{"compound": "RuCuAl2", "space_group": "Cm", "system": "on the lattice of NiCuAl2", "method": "GGA-PBEsol", "mean distance to the nearest neighbour [Å]": 2.475, "mean distance from the Ru site to its 13 nearest neighbours [Å]": 2.653}